DFT results

crystal  case  method  remark  result
bare Ru(0001)  reaction HfCp(NMe2)3 → C11H22HfN3* + H* (by C-H scission; HfCp(NMe2)3 = (cyclopentadienyl)tris(dimethylamido)hafnium) at a full inhibitor layer of diethyl sulfide (bound by Et2S → C2H5S* + C2H5*; 2.5 per nm²), less one molecule per cell,, 1.57 nm² cell, gas at 10 Pa  transition-state theory on r²SCAN+rVV10  not checked against measurements; assumes that the H is carried off; with estimated vibrations  log10 of the net turnover frequency in s⁻¹ at 150 °C, neglecting competing reactions 4.1; log10 of the net turnover frequency in s⁻¹ at 250 °C, neglecting competing reactions 4.1; log10 of the net turnover frequency in s⁻¹ at 350 °C, neglecting competing reactions 3.4
AlN(0001) with three NH2 and one NH3 per four surface Al atoms  reaction N-H* + HfCp2Cl2 → N-Hf(C5H5)2Cl* + HCl (HfCp2Cl2 = dichlorobis(cyclopentadienyl)hafnium), 1.00 nm² surface unit cell, gas-phase pressure of 10 Pa  transition-state theory on optB88-vdW//r²SCAN+rVV10  r2SCAN+rVV10 missed its lab check on sticking probabilities; a higher saddle may lie on the way; an upper limit; crowded by its periodic images; the polar slab has an unscreened field  log10 of the net turnover frequency in s⁻¹ at 150 °C, neglecting competing reactions -13.3; log10 of the net turnover frequency in s⁻¹ at 250 °C, neglecting competing reactions -10.6; log10 of the net turnover frequency in s⁻¹ at 350 °C, neglecting competing reactions -8.9; log10 of the net turnover frequency in s⁻¹ at 450 °C, neglecting competing reactions -7.7
amorphous SiO2 with 4.1 OH per nm²  reaction O-H* + Ru(dmpd)2 → O-Ru(dmpd)* + Hdmpd (Ru(dmpd)2 = bis(2,4-dimethylpentadienyl)ruthenium) at a full inhibitor layer of acetic acid (bound by AcOH + OH* → C2H3O2* + H2O; 3.4 per nm²), less one molecule per cell,, 1.45 nm² cell, gas at 10 Pa  transition-state theory on ωB97M-V//r²SCAN+rVV10  not checked against measurements; a lower path may exist; a spectator ligand has slipped on or left its metal; an unconfirmed saddle; one patch of a glass that a learned potential made; the separated products may be too high; the slab has a lower form; with estimated vibrations  log10 of the net turnover frequency in s⁻¹ at 150 °C, neglecting competing reactions -19.8; log10 of the net turnover frequency in s⁻¹ at 250 °C, neglecting competing reactions -16.3; log10 of the net turnover frequency in s⁻¹ at 350 °C, neglecting competing reactions -13.9
bare Cu(111)  reaction FC6H4NH2 → C6H5FN* + H* (by N-H scission), 0.88 nm² cell, gas at 10 Pa  transition-state theory on optB88-vdW//r²SCAN+rVV10  r2SCAN+rVV10 missed its lab check on sticking probabilities; assumes that the H is carried off  log10 of the net turnover frequency in s⁻¹ at 150 °C, neglecting competing reactions -6.9; log10 of the net turnover frequency in s⁻¹ at 250 °C, neglecting competing reactions -5.7; log10 of the net turnover frequency in s⁻¹ at 350 °C, neglecting competing reactions -4.8; log10 of the net turnover frequency in s⁻¹ at 450 °C, neglecting competing reactions -4.1
a-Al2O3 (7.2 OH/nm²)  reaction C3H9Si* + H2 → C3H10Si + H* at a full inhibitor layer of (diethylamino)trimethylsilane (bound by SiMe3(NEt2) + H* → SiC3H9* + C4H11N; 2.7 per nm²), 1.11 nm² surface unit cell, gas-phase pressure of 10 Pa  transition-state theory on ωB97M-V//r²SCAN+rVV10  r2SCAN+rVV10 missed its lab check on layers' densities and losses; one patch of a glass that a learned potential made; the slab has a lower form; with estimated vibrations  log10 of the net turnover frequency in s⁻¹ at 150 °C, neglecting competing reactions -25.4; log10 of the net turnover frequency in s⁻¹ at 250 °C, neglecting competing reactions -20.0; log10 of the net turnover frequency in s⁻¹ at 350 °C, neglecting competing reactions -16.4; log10 of the net turnover frequency in s⁻¹ at 450 °C, neglecting competing reactions -13.8
a-HfO2 (6.7 OH/nm²)  reaction O-H* + HfCl4 → O-HfCl3* + HCl at a full inhibitor layer of CF3COOH (bound by CF3COOH + OH* → C2O2F3* + H2O; 4.2 per nm²), less one molecule per cell,, 1.19 nm² surface unit cell, gas-phase pressure of 10 Pa  transition-state theory on rev-vdW-DF2//r²SCAN+rVV10  not checked against measurements; from a constrained structure, not a true saddle; one patch of a glass that a learned potential made; the products lie above the transition state; with estimated vibrations  log10 of the net turnover frequency in s⁻¹ at 150 °C, neglecting competing reactions -4.5; log10 of the net turnover frequency in s⁻¹ at 250 °C, neglecting competing reactions -3.3; log10 of the net turnover frequency in s⁻¹ at 350 °C, neglecting competing reactions -2.5
clean W(110)  reaction MoOCl4 → MoOCl3* + Cl* at a full inhibitor layer of ethanol (bound by EtOH → C2H5O* + ½ H2; 6.7 per nm²), 1.48 nm² surface unit cell, gas-phase pressure of 10 Pa  transition-state theory on rev-vdW-DF2//r²SCAN+rVV10  not checked against measurements; each molecule is taken to wait as the bound ion; from a constrained structure, not a true saddle; includes a rearrangement of the surface; the adsorbed precursor is ionized, so this holds only at about one per cell; the top may be a constrained point on the way into the layer; with estimated vibrations  log10 of the net turnover frequency in s⁻¹ at 250 °C, neglecting competing reactions -7.9; log10 of the net turnover frequency in s⁻¹ at 400 °C, neglecting competing reactions -3.5; log10 of the net turnover frequency in s⁻¹ at 550 °C, neglecting competing reactions -2.6
clean Mo(110)  reaction EtSH → SEt* + H* (by S-H scission; EtSH = ethanethiol), 1.12 nm² surface unit cell, gas-phase pressure of 10 Pa  transition-state theory on rev-vdW-DF2//r²SCAN+rVV10  this method missed its lab check on sticking probabilities; with estimated vibrations  log10 of the net turnover frequency in s⁻¹ at 150 °C, neglecting competing reactions 4.5; log10 of the net turnover frequency in s⁻¹ at 250 °C, neglecting competing reactions 4.5; log10 of the net turnover frequency in s⁻¹ at 350 °C, neglecting competing reactions 4.4; log10 of the net turnover frequency in s⁻¹ at 450 °C, neglecting competing reactions 4.4
a-TiO2 (4.1 OH/nm²)  reaction C6H11* + H2 → C6H12 + H* at a full inhibitor layer of 3-hexyne (bound by hexyne + H* → C6H11*; 2.7 per nm²), 1.46 nm² surface unit cell, gas-phase pressure of 10 Pa  transition-state theory on r²SCAN+rVV10  this method missed its lab check on layers' densities and losses; one patch of a glass that a learned potential made; the loss may only thin the layer; with estimated vibrations  log10 of the net turnover frequency in s⁻¹ at 150 °C, neglecting competing reactions -33.6; log10 of the net turnover frequency in s⁻¹ at 250 °C, neglecting competing reactions -26.7; log10 of the net turnover frequency in s⁻¹ at 350 °C, neglecting competing reactions -22.1; log10 of the net turnover frequency in s⁻¹ at 450 °C, neglecting competing reactions -18.7
clean TiN(100)  reaction MoOF4 → MoOF3* + F* at a full inhibitor layer of acetic acid (bound by AcOH → C2H3O2* + ½ H2; 5.6 per nm²), 1.78 nm² surface unit cell, gas-phase pressure of 10 Pa  transition-state theory on r²SCAN+rVV10  not checked against measurements; each molecule is taken to wait as the bound ion; from a constrained structure, not a true saddle; its electronic state is in doubt; other bonds change too; the adsorbed precursor is ionized, so this holds only at about one per cell; the inhibitors move aside, over an unknown barrier; the product can fall back, so it assumes a further step that takes 1 s; with estimated vibrations  log10 of the net turnover frequency in s⁻¹ at 250 °C, neglecting competing reactions -2.7; log10 of the net turnover frequency in s⁻¹ at 400 °C, neglecting competing reactions -4.9; log10 of the net turnover frequency in s⁻¹ at 550 °C, neglecting competing reactions -6.6
a-Si3N4 surface bearing 4.3 NH2 groups and 4.3 NH groups per nm²  reaction N-H* + MoO2Cl2 → N-MoO2Cl* + HCl at a full inhibitor layer of butylamine (bound by BuNH2 → C4H11N*; 1.7 per nm²), less one molecule per cell,, 1.16 nm² surface unit cell, gas-phase pressure of 10 Pa  transition-state theory on HSE06-D3(BJ)//r²SCAN+rVV10  not checked against measurements; from a constrained structure, not a true saddle; its edge-sharing tetrahedra may be unusually reactive; one patch of a glass that a learned potential made; the products lie above the transition state; the slab has a lower form; with estimated vibrations  log10 of the net turnover frequency in s⁻¹ at 250 °C, neglecting competing reactions 4.2; log10 of the net turnover frequency in s⁻¹ at 400 °C, neglecting competing reactions 4.2; log10 of the net turnover frequency in s⁻¹ at 550 °C, neglecting competing reactions 4.1
model native oxide of Cu: Cu2O(100), bridging OH coverage 5.6 per nm²  reaction O-H* + MoCl5 → O-MoCl4* + HCl at a full inhibitor layer of (dimethylamino)trimethylsilane (bound by SiMe3(NMe2) + H* → SiC3H9* + C2H7N; 2.8 per nm²), less one molecule per cell,, 1.43 nm² surface unit cell, gas-phase pressure of 10 Pa  transition-state theory on optB88-vdW//r²SCAN+rVV10  not checked against measurements; with estimated vibrations  log10 of the net turnover frequency in s⁻¹ at 250 °C, neglecting competing reactions 4.1; log10 of the net turnover frequency in s⁻¹ at 400 °C, neglecting competing reactions 4.1; log10 of the net turnover frequency in s⁻¹ at 550 °C, neglecting competing reactions 4.0